Within r²SCAN+rVV10 with HSE06 band edges, hexagonal GaN(11-20) contacted by LaCuO3(01-12) (remark: this method failed a lab check: a barrier's change between two metals on one substrate) is found to have an electron Schottky barrier of 2.65 eV and a hole Schottky barrier of 0.545 eV.
Within r²SCAN with HSE06 band edges, the InGaAs2(110)/Pt2Ge interface (remark: this method failed a lab check: a barrier's change between two contacts on one III–V crystal; this method failed a lab check: a barrier's change between two nitrides or other such compounds on Si or Ge) is found to have an electron Schottky barrier of -0.0808 eV and a hole Schottky barrier of 0.600 eV.
Cu(111) deposited on Na2O(111) was studied in r²SCAN+rVV10 with HSE06 band edges, where its electron Schottky barrier equals 2.54 eV.
Within r²SCAN with HSE06 band edges, the CdSe(10-10)/Mg interface (remark: this method failed a lab check: a barrier's change between two contacts on one III–V crystal; this method failed a lab check: a barrier's change between two nitrides or other such compounds on Si or Ge) is found to have an electron Schottky barrier of -0.357 eV and a hole Schottky barrier of 1.77 eV.
Within r²SCAN with hybrid band edges, GaN with an a-Al0.8Si0.2O0.97N0.42 overlayer (remark: a learned potential made the glass; this method failed a lab check: barrier for electrons) is found to have a conduction band discontinuity (insulator relative to the semiconductor) of 2.47 eV.
Within r²SCAN+rVV10 with HSE06 band edges, BAs(110) contacted by ZrTe5(021) (remark: this method failed a lab check: a barrier's change between two metals on one substrate) is found to have an electron Schottky barrier of 1.22 eV and a hole Schottky barrier of 0.538 eV.
Within r²SCAN+rVV10 with HSE06 band edges, 1L MoSSe (Se side down) contacted by Y(0001) (remark: this method failed a lab check: a barrier's change between two contacts, against spectra) is found to have an electron Schottky barrier of 0.655 eV and a hole Schottky barrier of 1.29 eV.
Within r²SCAN+rVV10 with HSE06 band edges, BaTiF6(10-10) contacted by ZrSiSe(001) (remark: this method failed a lab check: a barrier's change between two metals on one substrate) is found to have an electron Schottky barrier of 0.719 eV and a hole Schottky barrier of 5.92 eV.
Within r²SCAN+rVV10 with HSE06 band edges, Pmmn Ag3Sn(100) on P42/nmc HfO2(101) (remark: this method failed a lab check: a barrier's change between two metals on one substrate) is found to have an electron Schottky barrier of 2.36 eV and a hole Schottky barrier of 3.94 eV.
the SiGe(100)/Os interface was studied in r²SCAN with HSE06 band edges, where its electron Schottky barrier equals 0.634 eV and its hole Schottky barrier equals 0.400 eV.
Ni on Si(111) was studied in r²SCAN with HSE06 band edges, where its electron Schottky barrier equals 0.591 eV and its hole Schottky barrier equals 0.528 eV. When Ni on Si is measured, the Schottky barrier for electrons is 0.61 eV (n-type, typical value) and the Schottky barrier for holes is 0.5 eV (p-type).
the CdTe(001)/ErSb interface was studied in r²SCAN with HSE06 band edges (remark: this method failed a lab check: a barrier's change between two contacts on one III–V crystal; this method failed a lab check: a barrier's change between two nitrides or other such compounds on Si or Ge; 4f levels left out), where its electron Schottky barrier equals 0.163 eV and its hole Schottky barrier equals 1.08 eV.
1L MoSe2 contacted by Pb(111) was studied in r²SCAN+rVV10 with HSE06 band edges (remark: this method failed a lab check: a barrier's change between two contacts, against spectra), where its electron Schottky barrier equals 0.452 eV and its hole Schottky barrier equals 1.35 eV.
Within r²SCAN+rVV10 with HSE06 band edges, Rh(111) on BaWO4(101) (scheelite structure) is found to have an electron Schottky barrier of 2.37 eV.
Within r²SCAN+rVV10 with HSE06 band edges, Bi2TeO5(100) contacted by Mg(0001) (remark: this method failed a lab check: a barrier's change between two metals on one substrate) is found to have an electron Schottky barrier of 0.140 eV and a hole Schottky barrier of 2.95 eV.
Au(111) deposited on Mg-terminated KMgF3(001) was studied in r²SCAN+rVV10 with HSE06 band edges, where its electron Schottky barrier equals 5.45 eV.
Within r²SCAN+rVV10 with HSE06 band edges, SrCaSi(100) contacted by Pd2B(010) (remark: this method failed a lab check: a barrier's change between two metals on one substrate) is found to have an electron Schottky barrier of 0.624 eV and a hole Schottky barrier of 0.217 eV.
Within r²SCAN+rVV10 with HSE06 band edges, Te(10-10) contacted by TaNi2(001) (remark: this method failed a lab check: a barrier's change between two metals on one substrate) is found to have an electron Schottky barrier of 0.324 eV and a hole Schottky barrier of 0.0875 eV.
cubic ZrO2(110) contacted by Ni3Si(110) was studied in r²SCAN+rVV10 with HSE06 band edges (remark: this method failed a lab check: a barrier's change between two metals on one substrate), where its electron Schottky barrier equals 1.61 eV and its hole Schottky barrier equals 3.38 eV.
1L WSe2 contacted by PdTe2 was studied in r²SCAN+rVV10 with HSE06 band edges (remark: this method failed a lab check: a barrier's change between two contacts, against spectra), where its electron Schottky barrier equals 1.18 eV and its hole Schottky barrier equals 0.570 eV.
Ag(111) deposited on Sn-terminated SrSnO3(010) was studied in r²SCAN+rVV10 with HSE06 band edges, where its electron Schottky barrier equals 1.06 eV.
AgInTe2(110) contacted by YH2(110) was studied in r²SCAN+rVV10 with HSE06 band edges (remark: this method failed a lab check: a barrier's change between two metals on one substrate), where its electron Schottky barrier equals -0.166 eV and its hole Schottky barrier equals 0.963 eV.
Within r²SCAN with HSE06 band edges, the InP(100)/Yb3Si5 interface (remark: this method failed a lab check: a barrier's change between two contacts on one III–V crystal; this method failed a lab check: a barrier's change between two nitrides or other such compounds on Si or Ge) is found to have an electron Schottky barrier of 0.322 eV and a hole Schottky barrier of 1.01 eV.
Bi(0001) deposited on CaWO4(112) was studied in r²SCAN+rVV10 with HSE06 band edges, where its electron Schottky barrier equals 1.16 eV.